NbW4VC6 [P-6m2] by rMS-RPBEl -> average DOS within approximately ±0.4 eV of the Fermi level 0.423 states/eV per atom
Ta3NbAs4S4 [Pm] by DFT (r2SCAN) -> average DOS within approximately ±0.4 eV of the Fermi level 0.587 states/eV per atom
ScZrIn [Cmcm] by DFT (r2SCAN) (remark: doubtful: a missing or small moment may come from starting with too little spin, or none) -> average DOS within approximately ±0.4 eV of the Fermi level 1.125 states/eV per atom
Ba2MgCa [Imm2] by optB88-vdW -> average DOS within approximately ±0.4 eV of the Fermi level 1.076 states/eV per atom
TiMnPt2 [I4/mmm] by hybrid DFT (HSE06) -> average DOS within approximately ±0.4 eV of the Fermi level 0.328 states/eV per atom, electron spin polarization in an energy window around E_F -16.94 %, largest single-site spin moment (m_max) 4.359 μB
Mg3Pd6Ag2Au [C2/m], +1.6% biaxial strain parallel to (001) by optB88-vdW -> average DOS within approximately ±0.4 eV of the Fermi level 0.380 states/eV per atom
CuPb2As3 [Cc] by BEEF-vdW -> average DOS within approximately ±0.4 eV of the Fermi level 0.259 states/eV per atom
Cu6Ag2Ge [Imm2] by DFT (PBEsol) -> average DOS within approximately ±0.4 eV of the Fermi level 0.298 states/eV per atom, shear modulus (VRH average) 34.82 GPa, Young's modulus (Voigt–Reuss–Hill average) 96.58 GPa, highest phonon frequency at q = 0 for the cell used in the calculation 213.3 cm⁻¹, formation energy referenced to the I4/mmm phases of Cu8Ge and Ag8Ge 70.92 meV atom⁻¹, Voigt-Reuss-Hill Poisson ratio ν_VRH 0.387
Ti3Mo2WGe2Si [Amm2] by WC -> average DOS within approximately ±0.4 eV of the Fermi level 0.777 states/eV per atom
Zr7TiC2N2 [Imm2] by DFT-LDA -> average DOS within approximately ±0.4 eV of the Fermi level 0.651 states/eV per atom
ThCr2Si2-type GdIr2Si2, -2% biaxial strain parallel to (001) by rev-vdW-DF2+U+SOC -> average DOS within approximately ±0.4 eV of the Fermi level 0.353 states/eV per atom, largest single-site spin moment (m_max) 6.885 μB, magnitude of the largest atomic orbital magnetic moment 0.000 μB
K3WS4 [I-43m] by DFT (PBEsol) -> average DOS within approximately ±0.4 eV of the Fermi level 0.523 states/eV per atom, stiffness matrix element C11 44.64 GPa, stiffness matrix element C12 5.28 GPa, stiffness matrix element C44 -3.22 GPa